Computed values

Formula & Symmetry & System & Theory & Remark & Result \\
\hline
1T-VTe2 & P-3m1 & +3% biaxial strain in the (0001) plane, other dimensions held & rev-vdW-DF2 & - & calculated E$_{gap}$ 0.00 eV \\
rhombohedral Hf$_4$N$_3$ & No. 166 & -1.5% biaxial strain in the (0001) plane & r2SCAN & - & density of electronic states g(E) within roughly 0.2 eV on either side of the Fermi level 0.332 states/eV per atom; energy relative to the unstrained structure 10.11 meV atom⁻¹; mean biaxial stress (tension positive) -8.066 GPa \\
orthorhombic Ta$_5$WRu$_6$ & No. 71 & - & PBEsol & without LO-TO splitting & highest-frequency Γ mode without LO–TO splitting 252 cm^-1 \\
hexagonal Y$_3$Pd$_2$In$_3$ & No. 189 & - & optB86b-vdW & - & calculated E$_{gap}$ 0.00 eV \\
monoclinic Ag$_2$ZnSiS$_4$ & No. 7 & +3% uniaxial strain along [010] & PBEsol & - & cell volume per atom 20.4 Å³ per atom \\
SnTiS$_2$Se$_2$ & - & nanosheet & PBEsol & - & work function 5.84 eV \\
hexagonal LaSH & No. 187 & at 3 GPa & MACE-MPA-0 (machine-learned potential) & - & cell volume per atom 17.6 Å³ per atom \\
rhombohedral Ba$_2$BiCl & No. 166 & - & PBEsol & - & formation energy -1.55 eV atom⁻¹ \\